DFT results

We ran WC on monoclinic Cr2HfTiN4 [P2/m] and found that its density of states within about 0.2 eV of the Fermi level is 0.257 states/eV per atom, its spin polarisation near the Fermi level is -65.95 % and its largest spin moment on one atom is 2.032 μB.
When Re2S2SeTe [P3m1] is calculated with DFT-LDA, the energy of formation is -0.27 eV per atom.
We ran DFT (PBEsol) on monoclinic scandium oxide [C2/m] (uniaxial strain ∥ [001]: -3.6%, transverse dimensions constant) and found that its calculated smallest direct gap is 3.869 eV. As measured, unstrained Sc2O3 (cubic, Ia-3) has a band gap of 6.0 eV.
We ran DFT (PBE) on an ultrathin sheet of HfTiS2Se2 (biaxial in-plane strain ε = +1.5%) and found that its ionization potential is 5.66 eV.
When hexagonal lithium niobite [P63/mmc] ((0001) plane strained biaxially by +1%) is calculated with HSE06@PBE, the calculated band gap is 2.30 eV.
When orthorhombic RuCoNiAl6 [Imm2] is calculated with DFT (PBE) (remark: doubtful: it includes the strain energy of another functional's geometry), the energy of formation is -0.32 eV per atom.
When tetragonal HZO [P-4m2] ((001) plane strained biaxially by +3.6%) is calculated with MACE-MPA-0+D3(BJ) (machine-learned potential), the lowest optical phonon at the zone centre (negative if imaginary) is -82.26 cm⁻¹.
When hexagonal WMoS4 [P-6m2] (+3.6% axial strain in the [0001] direction) is calculated with PBE+D3(BJ), the calculated smallest direct gap is 1.569 eV. When unstrained Mo0.5W0.5S2 (alloy, P63/mmc) is measured, the smallest direct gap is 1.86 eV (300 K, A exciton transition energy, exciton binding not added).
When an ultrathin sheet of Hf2ZrTi2S10 (uniaxial ΔL/L_0 = +0.5% along the in-plane direction orthogonal to a shortest lattice vector) is calculated with DFT (PBEsol) (remark: doubtful), the mean electron mass is 0.48 electron masses.
When orthorhombic Ti4CoAl7 [Imm2] is calculated with EAM (force field), the bulk modulus is 72 GPa.
When orthorhombic SrAl2HfO6 [Imm2] (-4.5% axial strain in the [100] direction) is calculated with HSE06@PBE, the calculated smallest direct gap is 6.005 eV.
We ran r2SCAN meta-GGA on hexagonal LaH2F [P6/mmm] (-3% axial strain in the [11-20] direction) and found that its lowest optical phonon at the zone centre (negative if imaginary) is 53.68 cm⁻¹ and its mean electronic relative permittivity is 3.579.